## a-HfO₂/a-In₂O₃ stack, In vacancy with added 3 H (charge +6; 3.0 Å into the amorphous In2O3 from the interface; nearest its centre are H at 0.9 Å, O at 1.0 Å and O at 2.0 Å) in a stack
PBEsol on HSE06 geometries results
remark: atoms' shifts narrowly missed their lab check; one small model of the interface; includes a wider rearrangement of the stack; an unsure alignment
initial-state In 3d binding-energy shift caused by the defect (one atom 2.9 Å from the defect's centre): 0.72 eV
initial-state O 1s binding-energy shift caused by the defect (one atom 3.1 Å from the defect's centre): 0.49 eV
initial-state In 3d binding-energy shift caused by the defect (one atom 3.2 Å from the defect's centre): 0.74 eV
initial-state In 3d binding-energy shift caused by the defect (one atom 3.3 Å from the defect's centre): 0.58 eV
initial-state O 1s binding-energy shift caused by the defect (one atom 3.5 Å from the defect's centre): 0.47 eV
initial-state In 3d binding-energy shift caused by the defect (one atom 3.5 Å from the defect's centre): 0.54 eV